Simulation summary

| compound | symmetry | functional | formation energy per atom [eV atom⁻¹] |
|---|---|---|---|
| hexagonal SnReS2Se2 | #187 | SCAN+rVV10 | -0.13 |